{"compound": "SrAuAs", "space_group": "P63/mmc, No. 194", "system": "(10-10) in-plane biaxial strain of +3%", "method": "PET-OMat-S (machine-learned potential)", "cell volume per atom [Å³ per atom]": 26.6}
{"compound": "Hf2ZrTiSi4", "space_group": "Pm", "system": "-0.8% biaxial strain in the (010) plane", "method": "r2SCAN", "cell volume per atom [Å³ per atom]": 16.4}
{"compound": "ordered K0.5Na0.5LiSe", "space_group": "P4mm, No. 99", "system": "(001) in-plane biaxial strain of -2%", "method": "PBE", "lowest optical phonon frequency at Γ (imaginary shown as negative) [cm⁻¹]": 81.65, "mean high-frequency relative permittivity": 4.290, "zero-frequency electronic refractive index (directional average)": 2.071, "birefringence Δn (ne − no)": -0.029}
{"compound": "cerium hexaboride (CeB6)", "space_group": "Pm-3m, No. 221", "system": "ε_[111] = +1%, uniaxial", "method": "LDA", "largest local magnetic moment (spin contribution) [Bohr magnetons]": 0.585, "measured": "unstrained CeB6 (CaB6 type, Pm-3m): ordered moment 0.7 μB (for Ce, 1.3 K)"}